{"formula": "C10H10Cl2N2", "sg": "P-1, #2", "xc": "r²SCAN+rVV10", "shear modulus [GPa]": 5.2, "Young's modulus [GPa]": 13.5, "Poisson ratio": 0.30, "density [g/cm³]": 1.50, "hydrostatic bulk modulus [GPa]": 10.3, "universal anisotropy index": 4.3}
{"formula": "calcium metagermanate wollastonite", "sg": "P-1, #2", "xc": "r2SCAN", "shear modulus [GPa]": 41.1, "Young's modulus [GPa]": 107, "Poisson ratio": 0.30, "density [g/cm³]": 3.69, "hydrostatic bulk modulus [GPa]": 86.7, "universal anisotropy index": 0.80, "experiment": "density = 3.75 g/cm³ (wollastonite type), bulk modulus = 82 GPa (wollastonite); CaGeO3 (perovskite, Pnma): shear modulus = 109 GPa (isotropic aggregate value)"}
{"formula": "Al4RhCaSi2", "sg": "P4/mmm, #123", "xc": "r2SCAN", "shear modulus [GPa]": 59.1, "Young's modulus [GPa]": 148, "Poisson ratio": 0.25, "density [g/cm³]": 3.59, "hydrostatic bulk modulus [GPa]": 98.4, "universal anisotropy index": 0.04}
{"formula": "ZnBe2Te3", "sg": "Cc", "xc": "r2SCAN", "shear modulus [GPa]": 35.5, "Young's modulus [GPa]": 87.9, "Poisson ratio": 0.24, "density [g/cm³]": 5.27, "hydrostatic bulk modulus [GPa]": 55.7, "universal anisotropy index": 0.41}
{"formula": "CaNaBr3", "sg": "R-3, #148", "xc": "r²SCAN+rVV10", "shear modulus [GPa]": 8.8, "Young's modulus [GPa]": 23.5, "Poisson ratio": 0.33, "density [g/cm³]": 3.30, "hydrostatic bulk modulus [GPa]": 23.5, "universal anisotropy index": 0.16}
{"formula": "Al2Ag2La", "sg": "I4/mmm, #139", "xc": "r2SCAN", "shear modulus [GPa]": 33.1, "Young's modulus [GPa]": 87.4, "Poisson ratio": 0.32, "density [g/cm³]": 6.31, "hydrostatic bulk modulus [GPa]": 80.6, "universal anisotropy index": 0.43}
{"formula": "CuNbGe2", "sg": "P4/nmm, #129", "xc": "r2SCAN", "shear modulus [GPa]": 86.6, "Young's modulus [GPa]": 219, "Poisson ratio": 0.26, "density [g/cm³]": 8.27, "hydrostatic bulk modulus [GPa]": 152, "universal anisotropy index": 0.18}
{"formula": "Rh6NiV5", "sg": "Immm, #71", "xc": "r2SCAN", "shear modulus [GPa]": 108, "Young's modulus [GPa]": 282, "Poisson ratio": 0.30, "density [g/cm³]": 9.75, "hydrostatic bulk modulus [GPa]": 240, "universal anisotropy index": 0.90}
{"formula": "PbHgSr", "sg": "P6_3mc, #186", "xc": "r2SCAN", "shear modulus [GPa]": 22.7, "Young's modulus [GPa]": 56.8, "Poisson ratio": 0.25, "density [g/cm³]": 8.99, "hydrostatic bulk modulus [GPa]": 36.3, "universal anisotropy index": 0.46}
{"formula": "Zr4CSb2P", "sg": "P-3m1", "xc": "r2SCAN", "shear modulus [GPa]": 55.7, "Young's modulus [GPa]": 146, "Poisson ratio": 0.31, "density [g/cm³]": 6.88, "hydrostatic bulk modulus [GPa]": 130, "universal anisotropy index": 2.4}
{"formula": "NbIr3Al2", "sg": "P4/mmm", "xc": "r2SCAN", "shear modulus [GPa]": 146, "Young's modulus [GPa]": 369, "Poisson ratio": 0.27, "density [g/cm³]": 14.1, "hydrostatic bulk modulus [GPa]": 263, "universal anisotropy index": 0.09}
{"formula": "SnAuAs2", "sg": "C2/m, #12", "xc": "r2SCAN", "shear modulus [GPa]": 33.1, "Young's modulus [GPa]": 85.1, "Poisson ratio": 0.29, "density [g/cm³]": 8.57, "hydrostatic bulk modulus [GPa]": 62.4, "universal anisotropy index": 2.5}
{"formula": "Ga5Ba5As", "sg": "P-6m2, #187", "xc": "r2SCAN", "shear modulus [GPa]": 22.1, "Young's modulus [GPa]": 54.6, "Poisson ratio": 0.24, "density [g/cm³]": 5.65, "hydrostatic bulk modulus [GPa]": 34.4, "universal anisotropy index": 0.13}
{"formula": "Mo3InTe3", "sg": "P6_3/m, #176", "xc": "r²SCAN+rVV10", "shear modulus [GPa]": 25.4, "Young's modulus [GPa]": 63.5, "Poisson ratio": 0.25, "density [g/cm³]": 7.35, "hydrostatic bulk modulus [GPa]": 35.1, "universal anisotropy index": 2.2}
{"formula": "In2MoTi3", "sg": "Cmmm, #65", "xc": "r2SCAN", "shear modulus [GPa]": 58.8, "Young's modulus [GPa]": 153, "Poisson ratio": 0.30, "density [g/cm³]": 7.30, "hydrostatic bulk modulus [GPa]": 127, "universal anisotropy index": 1.4}
{"formula": "AlCoMn2", "sg": "F-43m, #216", "xc": "r2SCAN", "shear modulus [GPa]": 93.3, "Young's modulus [GPa]": 216, "Poisson ratio": 0.16, "density [g/cm³]": 6.54, "hydrostatic bulk modulus [GPa]": 106, "universal anisotropy index": 1.7}
{"formula": "Al2CaGeO6", "sg": "R-3, #148", "xc": "r2SCAN", "shear modulus [GPa]": 77.2, "Young's modulus [GPa]": 194, "Poisson ratio": 0.26, "density [g/cm³]": 3.82, "hydrostatic bulk modulus [GPa]": 127, "universal anisotropy index": 2.4}
{"formula": "SrPt3P", "sg": "P4/nmm", "xc": "r2SCAN", "shear modulus [GPa]": 58.2, "Young's modulus [GPa]": 154, "Poisson ratio": 0.32, "density [g/cm³]": 12.7, "hydrostatic bulk modulus [GPa]": 141, "universal anisotropy index": 0.10}
{"formula": "Tutton salt Cs2Zn(SO4)2·6H2O", "xc": "r2SCAN", "shear modulus [GPa]": 9.5, "Young's modulus [GPa]": 25.5, "Poisson ratio": 0.34, "density [g/cm³]": 2.90, "hydrostatic bulk modulus [GPa]": 26.8, "universal anisotropy index": 0.96, "experiment": "density = 2.8753 g/cm³ (293 K)"}
{"formula": "Mn2Sc2Ge2C", "sg": "C2/m, #12", "xc": "r2SCAN", "shear modulus [GPa]": 61.9, "Young's modulus [GPa]": 155, "Poisson ratio": 0.25, "density [g/cm³]": 5.54, "hydrostatic bulk modulus [GPa]": 103, "universal anisotropy index": 0.44}
{"formula": "TaBi3O7", "sg": "P-1, #2", "xc": "r2SCAN", "shear modulus [GPa]": 49.2, "Young's modulus [GPa]": 124, "Poisson ratio": 0.25, "density [g/cm³]": 9.30, "hydrostatic bulk modulus [GPa]": 77.6, "universal anisotropy index": 1.3, "experiment": "TaBi3O7 (phase not stated): density = 9.327 g/cm³ (from XRD lattice parameters)"}
{"formula": "BaIrO3", "sg": "P63mc", "xc": "r2SCAN", "shear modulus [GPa]": 14.2, "Young's modulus [GPa]": 39.8, "Poisson ratio": 0.40, "density [g/cm³]": 8.51, "hydrostatic bulk modulus [GPa]": 67.8, "universal anisotropy index": 70, "experiment": "BaIrO3 (9R, C2/m): density = 8.84 g/cm³ (crystallographic density)"}
{"formula": "NiMoAs", "sg": "P-62m, #189", "xc": "r2SCAN", "shear modulus [GPa]": 82.0, "Young's modulus [GPa]": 219, "Poisson ratio": 0.34, "density [g/cm³]": 9.51, "hydrostatic bulk modulus [GPa]": 223, "universal anisotropy index": 0.04}
{"formula": "InSb2S4Cl", "sg": "C2/m, #12", "xc": "r²SCAN+rVV10", "shear modulus [GPa]": 18.6, "Young's modulus [GPa]": 47.5, "Poisson ratio": 0.27, "density [g/cm³]": 4.45, "hydrostatic bulk modulus [GPa]": 32.4, "universal anisotropy index": 2.7}
{"formula": "Ag2Sr2Ba", "sg": "P4/mbm, #127", "xc": "r2SCAN", "shear modulus [GPa]": 11.1, "Young's modulus [GPa]": 28.7, "Poisson ratio": 0.29, "density [g/cm³]": 4.86, "hydrostatic bulk modulus [GPa]": 22.7, "universal anisotropy index": 0.12}
{"formula": "Ga3Co2Y2", "sg": "C2/m, #12", "xc": "r2SCAN", "shear modulus [GPa]": 46.0, "Young's modulus [GPa]": 118, "Poisson ratio": 0.28, "density [g/cm³]": 6.84, "hydrostatic bulk modulus [GPa]": 88.1, "universal anisotropy index": 0.91}
{"formula": "BaAl2(CO3)2(OH)4·3H2O", "sg": "P-1, #2", "xc": "r²SCAN+rVV10", "shear modulus [GPa]": 24.3, "Young's modulus [GPa]": 62.5, "Poisson ratio": 0.28, "density [g/cm³]": 2.93, "hydrostatic bulk modulus [GPa]": 44.2, "universal anisotropy index": 2.6, "experiment": "density = 2.8 g/cm³ (hydrodresserite)"}
{"formula": "Ni2CuSrF8", "sg": "Cmmm, #65", "xc": "r²SCAN+U", "shear modulus [GPa]": 27.4, "Young's modulus [GPa]": 74.0, "Poisson ratio": 0.35, "density [g/cm³]": 4.43, "hydrostatic bulk modulus [GPa]": 80.5, "universal anisotropy index": 5.3}
{"formula": "Cu2CdGeTe2Se2", "sg": "C2", "xc": "r²SCAN+rVV10", "shear modulus [GPa]": 23.3, "Young's modulus [GPa]": 62.0, "Poisson ratio": 0.33, "density [g/cm³]": 5.93, "hydrostatic bulk modulus [GPa]": 60.3, "universal anisotropy index": 0.90}
{"formula": "Pt3In2Bi", "sg": "Cmcm", "xc": "r2SCAN", "shear modulus [GPa]": 37.4, "Young's modulus [GPa]": 102, "Poisson ratio": 0.37, "density [g/cm³]": 13.4, "hydrostatic bulk modulus [GPa]": 126, "universal anisotropy index": 2.3}
{"formula": "SnAgY2", "sg": "Amm2, #38", "xc": "r2SCAN", "shear modulus [GPa]": 38.0, "Young's modulus [GPa]": 96.2, "Poisson ratio": 0.27, "density [g/cm³]": 6.31, "hydrostatic bulk modulus [GPa]": 67.6, "universal anisotropy index": 0.66}
{"formula": "ZnPt4Sr2Si3", "sg": "P-4m2, #115", "xc": "r2SCAN", "shear modulus [GPa]": 31.5, "Young's modulus [GPa]": 87.1, "Poisson ratio": 0.38, "density [g/cm³]": 9.88, "hydrostatic bulk modulus [GPa]": 124, "universal anisotropy index": 2.3}